compound	symmetry	case	functional	remark	result	experiment
HfTaN2	P-3m1	-	LDA	-	density of states within about 0.2 eV of the Fermi energy 0.379 states/eV per atom; mean Fermi velocity ⟨v_F⟩ 5.434 10⁵ m/s	-
HfTi2IrSi4	Pm	-	SCAN	doubtful: it includes the strain energy of another functional's geometry	E_f -0.64 eV atom⁻¹	-
hcp Ag	P63/mmc	-	RPBE	-	wavenumber of the lowest-lying optical phonon at the Brillouin zone centre (negative if imaginary) 62.58 cm^-1	-
Cl2Hg	-	ultrathin sheet	LDA	-	m_h* (harmonic average over directions) 1.341 m₀	-
4H-ZnS	P63mc	-0.75% biaxial strain in the (0001) plane	GGA-PBEsol	-	m_h* (harmonic average over directions) 0.424 m₀; strain energy per atom 1.236 meV atom⁻¹; mean in-plane stress (negative in compression) -1.187 GPa	unstrained ZnS (phase not stated): hole mass 0.57 m_e (average weighted mass)
trigonal C6Ta5Ti	P-3m1	-	GGA-PBE	-	computed bandgap energy 0.00 eV	-
GeWO5	Pmn21	on the lattice of SnWO5	WC	doubtful	density of states within about 0.4 eV of the Fermi energy 0.183 states/eV per atom	-
orthorhombic BrGaS	Pmmn	under uniaxial strain of -1.2% in the [010] direction	HSE06@PBE	-	computed minimum direct energy gap 2.216 eV	-